Calculated properties

With r2SCAN+rVV10, we obtain for a fluorite CaF2(111)/orthorhombic Ca3SiO(110) junction, fit 3 a work of separation of 0.627 J/m², a shortest distance across of 2.36 Å and an interface dipole of -0.699 eV.

Calculations on Fddd TiGe2(111) on Fm-3m TaN(100), fit 2 with r2SCAN+rVV10 yield a work of separation of 1.75 J/m², a shortest distance across of 2.59 Å and a contact potential of 1.42 eV.

With r2SCAN+rVV10, we obtain for a L10 MnPt(001)/cubic InP(110) junction (remark: this method failed a lab check: work of separation) a work of separation of 2.31 J/m².

Calculations on a cubic NaBr(100)/cubic GeTe(100) junction, fit 2 with r2SCAN+rVV10 yield a work of separation of 0.244 J/m², a shortest distance across of 3.43 Å and an interface dipole of -0.0797 eV.

With r2SCAN+rVV10, we obtain for a hexagonal MnSb(10-11)/hexagonal CdS(10-10) junction (remark: this method failed a lab check: work of separation) a work of separation of 1.08 J/m².

With r2SCAN+rVV10, we obtain for a cubic NiAl(110)/A15 Nb3Te(110) junction a work of separation of 3.68 J/m², a shortest distance across of 2.42 Å and a contact potential of 1.17 eV.

With r2SCAN+rVV10, we obtain for a cubic CoAl(110)/TiSi2(010) [Fddd] junction, fit 3 a work of separation of 3.35 J/m², a shortest distance across of 2.13 Å and a contact potential of 0.629 eV.

Calculations on a tetragonal Sn(100)/η′-Cu6Sn5(110) junction, fit 2 with r2SCAN+rVV10 yield a work of separation of 1.41 J/m², a shortest distance across of 2.60 Å and a contact potential of -0.173 eV.

With r2SCAN+rVV10, we obtain for a fcc Ac(100)/fcc Cu(100) junction a work of separation of 2.21 J/m², a shortest distance across of 2.83 Å and a contact potential of -1.94 eV.

With r2SCAN+rVV10, we obtain for the ζ-Fe2N-structured Mo2C(111)/Mo(110) interface a work of separation of 4.38 J/m², a work of adhesion (at most twice the metal's surface energy) of 4.38 J/m², a contact angle of 72.6 degrees and a spacing of 1.69 Å.

With r2SCAN+rVV10, we obtain for an orthorhombic ScGe2(010)/bcc W(110) junction a work of separation of 4.63 J/m², a shortest distance across of 2.64 Å and a contact potential of 0.0813 eV.

With r2SCAN+rVV10, we obtain for a cubic GaAs(110)/cubic La2O3(110) junction a work of separation of 1.35 J/m², a shortest distance across of 1.90 Å and an interface dipole of 2.90 eV.

Calculations on a trigonal HfTe2(0001)/trigonal CaZn2P2(0001) junction with r2SCAN+rVV10 (remark: this method failed a lab check: work of separation) yield a work of separation of 0.547 J/m².

With r2SCAN+rVV10, we obtain for an orthorhombic SiS2(100)/hexagonal MoSe2(0001) junction, fit 2 a work of separation of 0.149 J/m², a shortest distance across of 3.61 Å and an interface dipole of -0.0835 eV.

With r2SCAN+rVV10, we obtain for a trigonal Li2ZrF6(10-10)/cubic RuSi(100) junction a work of separation of 0.588 J/m², a shortest distance across of 2.32 Å and an interface dipole of -0.950 eV.

Calculations on a WC-type MoP(10-11)/trigonal TiS2(0001) junction with r2SCAN+rVV10 (remark: this method failed a lab check: work of separation) yield a work of separation of 1.43 J/m².

With r2SCAN+rVV10, we obtain for a PbFCl-type LaSF(001)/cubic AlP(110) junction a work of separation of 0.298 J/m², a shortest distance across of 2.16 Å and an interface dipole of -0.109 eV.

With r2SCAN+rVV10, we obtain for a cubic Cu3Au(111)/hexagonal Ti2AlC(0001) junction a work of separation of 4.13 J/m², a shortest distance across of 2.55 Å and a contact potential of 0.171 eV.

Calculations on Cmce KO(010) on Pm-3m BaSnO3(100) with r2SCAN+rVV10 yield a work of separation of 1.73 J/m², a shortest distance across of 2.15 Å and an interface dipole of -2.22 eV.

Calculations on the Sn-terminated 211 MAX-structured Ti2SnC(0001)/CuZn(110) interface with r2SCAN+rVV10 yield a work of separation of 1.92 J/m², a work of adhesion (at most twice the metal's surface energy) of 1.92 J/m², a contact angle of 79.0 degrees and a spacing of 2.48 Å.

Calculations on a hexagonal GaS(0001)/cubic MgS(100) junction with r2SCAN+rVV10 yield a work of separation of 0.244 J/m², a shortest distance across of 3.51 Å and an interface dipole of -0.0669 eV.

With r2SCAN+rVV10, we obtain for an orthorhombic Na2S5(110)/cubic Si(110) junction, fit 3 a work of separation of 1.16 J/m², a shortest distance across of 2.10 Å and an interface dipole of -1.47 eV.

Calculations on a MAX-phase Zr2InN(0001)/tetragonal AgInS2(101) junction with r2SCAN+rVV10 (remark: this method failed a lab check: work of separation) yield a work of separation of 3.40 J/m².

Calculations on a hexagonal Be(0001)/rhombohedral Bi2Te3(0001) junction with r2SCAN+rVV10 (remark: this method failed a lab check: work of separation) yield a work of separation of 0.281 J/m².